ZrTiPdIn (P4mm)
functional: MACE-MPA-0 (machine-learned potential)
formation energy: -0.40 eV per atom

RbAgS (P63/mmc)
functional: vdW-DF3-opt2
formation energy: -0.75 eV per atom